We ran HSE06 on the Mn_V defect in spinel FeV2O4 (1 in 8) (remark: doubtful: it includes the strain energy of another functional's geometry) and found that its substitution energy is 2.3 eV.
We ran PET-OMat-S (machine-learned potential) on the Al_Ge defect (next to 6 Pd and 3 Pt) in PdPtGe [P31m, no. 157] (1 in 9) and found that its substitution energy is -1.0 eV.
When the Pb_Al defect in Y3Zn9Al2 [C2/m, no. 12] (1 in 4) is calculated with PBEsol, the substitution energy is 0.8 eV.
We ran r2SCAN on Tl substituting for In (4-fold site) in Sr2Zn4In3Ge [C222] (1 in 9) and found that its substitution energy is 0.4 eV.
We ran r2SCAN+SOC on Sb substituting for Si in IrPtSi4 [Fddd] (1 in 16) (remark: doubtful: it includes the strain energy of another functional's geometry) and found that its substitution energy is 1.5 eV.
We ran r2SCAN+SOC on the Zn_Ag defect in wurtz-stannite Ag2CdSnS4 (1 in 8) (remark: doubtful: it includes the strain energy of another functional's geometry) and found that its substitution energy is -0.3 eV.
When the Sb_P defect (site 2 of 3) in Ga7NP3As3 [Cm, no. 8] (1 in 9) is calculated with mBEEF (remark: doubtful: it includes the strain energy of another functional's geometry), the substitution energy is 1.1 eV.
When Sc substituting for Hf in Hf2Ni2AlSb [Fdd2] (1 in 8) is calculated with PET-MAD-S 1.6 (machine-learned potential), the substitution energy is -0.4 eV.
We ran PBEsol on the Si_C defect in diniobium carbide (Nb2C) [Pnma, no. 62] (1 in 8) and found that its substitution energy is 3.0 eV.
When the Al_V defect in wakefieldite (yttrium orthovanadate) (1 in 6) is calculated with BEEF-vdW (remark: doubtful: it includes the strain energy of another functional's geometry), the substitution energy is 4.1 eV.
When the Au_Cd defect in wurtzite-stannite Cu2CdSiSe4 (1 in 4) is calculated with PET-MAD-S 1.6 (machine-learned potential), the substitution energy is 1.6 eV.
We ran r2SCAN on the Se_As defect in a sheet of AsP3 (1 in 12) and found that its substitution energy is 0.9 eV.
When the Pt_Ge defect in alpha-PbO2-type germanium dioxide (1 in 16) is calculated with TM (remark: doubtful: it includes the strain energy of another functional's geometry), the substitution energy is 4.0 eV.
When the Ge_Sb defect (site 5 of 5) in Ga7As2Sb5 [Cm, no. 8] (1 in 15) is calculated with PBEsol, the substitution energy is 0.4 eV.
When the Pb_Sn defect in wurtzstannite CZTS (1 in 4) is calculated with HSE06 (remark: doubtful: it includes the strain energy of another functional's geometry), the substitution energy is 1.2 eV.
We ran SevenNet-l3i5 (machine-learned potential) on the F_O defect (next to 2 Cu) in Ba2CuO3 [Immm, no. 71] (1 in 15) and found that its substitution energy is -1.6 eV.
We ran HSE06 on the Pt_Ag defect in wurtz-stannite AgCd2GaS4 (1 in 4) and found that its substitution energy is 1.6 eV.
We ran LDA on the As_Te defect (site 1 of 2) in Al2Te2BrI [Cm, no. 8] (1 in 12) and found that its substitution energy is 1.5 eV.
When Bi substituting for Si in Cu2SiSe3 [Cmc21] (1 in 6) is calculated with SevenNet-0 (machine-learned potential), the substitution energy is 0.8 eV.
We ran r2SCAN on the As_Te defect (next to 3 Ti) in TiPtTe4 [P-3m1, no. 164] (1 in 16) (remark: doubtful: it includes the strain energy of another functional's geometry) and found that its substitution energy is 0.5 eV.
When Hg substituting for Zn in Ag2ZnI4 [Pmn21] (1 in 4) is calculated with PBEsol+D3(BJ) (remark: doubtful: it includes the strain energy of another functional's geometry), the substitution energy is 0.8 eV.
We ran r2SCAN+SOC on the Cd_Mg defect in magnesium acetylide (MgC2) [P42/mnm, no. 136] (1 in 16) and found that its substitution energy is 2.1 eV.
We ran PET-MAD-S 1.6 (machine-learned potential) on the N_S defect (site 1 of 2) in La4PtSeS2 [P2/m, no. 10] (1 in 8) and found that its substitution energy is 1.9 eV.
We ran rev-vdW-DF2 on the Sb_Nb defect in C15 NbCr2 (1 in 8) (remark: doubtful: it includes the strain energy of another functional's geometry) and found that its substitution energy is 0.8 eV.
We ran r2SCAN on the Hf_Nb defect in TaNb2Mo5 [I4/mmm, no. 139] (1 in 8) and found that its substitution energy is 0.3 eV.
When the Mg_Ti defect (next to 1 Ti, 12 V and 3 Zr) in ordered Zr0.25Ti0.75V2 [P3m1, no. 156] (1 in 9) is calculated with r2SCAN+SOC (remark: doubtful: it includes the strain energy of another functional's geometry), the substitution energy is 0.5 eV.
When the Pd_Au defect in A15 V3Au (1 in 8) is calculated with MS-PBEl (remark: doubtful: it includes the strain energy of another functional's geometry), the substitution energy is -0.4 eV.
We ran vdW-DF2 on the Pb_Ge defect in SrMgIrGe2 [I-4m2, no. 119] (1 in 10) (remark: doubtful: it includes the strain energy of another functional's geometry) and found that its substitution energy is 1.0 eV.
We ran rVV10 on Cl substituting for Br in YbOBr [P4/nmm] (1 in 8) and found that its substitution energy is -0.3 eV.
When the Ru_Sb defect in In4N2PSb [Amm2, no. 38] (1 in 4) is calculated with vdW-DF2 (remark: doubtful: it includes the strain energy of another functional's geometry), the substitution energy is 0.5 eV.
We ran LDA on Ag substituting for Pb (3-fold site) in Pb3O4 [P42/mbc] (1 in 12) (remark: doubtful: it includes the strain energy of another functional's geometry) and found that its substitution energy is 3.2 eV.
When the Ga_Al defect (site 4 of 4) in Mo3Al8 [C2/m, no. 12] (1 in 24) is calculated with r2SCAN, the substitution energy is 0.2 eV.